DFT results

Q: What does HSE06 give for Be on Si's site next to Ti on Si's site in 4H-SiC (P63mc) (on the hexagonal site of Si and the quasi-cubic site of Si, net spin 1 μB at charge -1 and 0 μB at charge -2)?
A: The transition level above valence band (-1/-2) is 1.04 eV and the transition level below conduction band (-1/-2) is 2.10 eV.

Q: What does r2SCAN give for a vacancy paired with H in an interstitial position (V_Ge–H_i) in α-germanium (in its lowest form at each charge) (remark: the spin is unsure)?
A: The transition level above valence band (-1/-2) is 0.30 eV, the pressure coefficient of the transition level's height above the valence band (-1/-2) is -1 meV/GPa and the pressure coefficient of the transition level's depth below the conduction band (-1/-2) is 48 meV/GPa.

Q: What does HSE06 give for a Si substitutional on As paired with an As monovacancy (Si_As–V_As) in zinc-blende gallium arsenide (F-43m) (net spin 0 μB at charge 0 and 1 μB at charge -1) (remark: one charge is never the lowest (negative U))?
A: The transition level above valence band (0/-1) is 1.11 eV and the transition level below conduction band (0/-1) is 0.24 eV.

Task: estimate the DD-r2SCAN result for a Sc substitutional on Hf paired with Cu in an interstitial position (Sc_Hf–Cu_i) in monoclinic hafnia (P2_1/c) (in its lowest form at each charge) (remark: not checked against measurements).
Answer: transition level above valence band (+1/0) 3.44 eV, pressure coefficient of the transition level's height above the valence band (+1/0) -1 meV/GPa and pressure coefficient of the transition level's depth below the conduction band (+1/0) 9 meV/GPa

Q: What does r2SCAN give for a N substitutional on O paired with a Ta substitutional on Hf (N_O–Ta_Hf) in ordered Hf0.5Zr0.5O2 (Pc) (an ordered alloy, in its lowest form at each charge) (remark: not checked against measurements)?
A: The transition level above valence band (0/-1) is 4.24 eV, the pressure coefficient of the transition level's height above the valence band (0/-1) is 18 meV/GPa and the pressure coefficient of the transition level's depth below the conduction band (0/-1) is -5 meV/GPa.

Q: What does DD-r2SCAN give for a Be substitutional on Ga paired with a Mg substitutional on Ga (Be_Ga–Mg_Ga) in monoclinic gallium(III) oxide (in its lowest form at each charge) (remark: the pair may not be bound; not checked against measurements)?
A: The transition level above valence band (-1/-2) is 2.41 eV, the pressure coefficient of the transition level's height above the valence band (-1/-2) is -2 meV/GPa and the pressure coefficient of the transition level's depth below the conduction band (-1/-2) is 47 meV/GPa.

Task: estimate the HSE06 result for Bi on Si's site next to Sb on Si's site in diamond cubic Si (Fd-3m) (net spin 0 μB at charge +2 and 1 μB at charge +1) (remark: the pair isn't bound at some charges).
Answer: transition level above valence band (+2/+1) 0.79 eV and transition level below conduction band (+2/+1) 0.35 eV

Q: What does r2SCAN give for N on O's site next to Ta on Zr's site in monoclinic ZrO2 (P21/c) (in its lowest form at each charge) (remark: the pair may not be bound; its two charges lie on unlike sites or axes; not checked against measurements)?
A: The transition level above valence band (+3/0) is 0.81 eV, the pressure coefficient of the transition level's height above the valence band (+3/0) is -4 meV/GPa and the pressure coefficient of the transition level's depth below the conduction band (+3/0) is 4 meV/GPa.